DFT results

Crystal & Symmetry & System & Theory & ε$_⊥$ (normal to the (001) plane) [%] \\
\hline
tetragonal BaGaAlSe$_4$ & P4/nbm, no. 125 & (001) biaxial strain, ε = +0.75% & hybrid DFT (HSE06) & -0.261 \\
stannite-type CuMn2InSe4 & I-42m & -0.75% biaxial strain in the (001) plane & hybrid DFT (HSE06) & 0.939 \\
tetragonal Cu$_2$PS$_4$ & I$\bar{4}$2m, no. 121 & (001) biaxial strain, ε = +1.2% & DFT (r2SCAN) & -1.825 \\
tetragonal perovskite SrHfO$_3$ & - & (001) biaxial strain, ε = +2% & DFT (r2SCAN) & -0.938 \\
tetragonal MgZn$_2$O$_3$ & I4/mmm, no. 139 & (001) biaxial strain, ε = -0.8% & DFT (r2SCAN) & 0.798 \\
tetragonal Ge$_3$Si$_2$C & I$\bar{4}$m2, no. 119 & (001) biaxial strain, ε = +1% & DFT (r2SCAN) & -0.657 \\
Cu4Sn & I4/m & -0.8% biaxial strain in the (001) plane & DFT (r2SCAN) & 1.000 \\
kesterite Ag$_2$ZnSnTe$_4$ & - & (001) biaxial strain, ε = +1.5% & DFT (r2SCAN) & -2.047 \\
tetragonal YLuV$_2$Se$_8$ & I$\bar{4}$, no. 82 & (001) biaxial strain, ε = -0.75% & DFT (r2SCAN) & 0.930 \\
tetragonal KAuC$_2$ & P4$_2$/mmc, no. 131 & (001) biaxial strain, ε = +1.2% & DFT (r2SCAN) & -0.837 \\
tetragonal Pb$_4$CGe$_3$ & P$\bar{4}$m2, no. 115 & (001) biaxial strain, ε = +3% & DFT (r2SCAN) & -3.348 \\
tetragonal YTaAs & I4/mmm, no. 139 & (001) biaxial strain, ε = +2.25% & DFT (r2SCAN) & -1.395 \\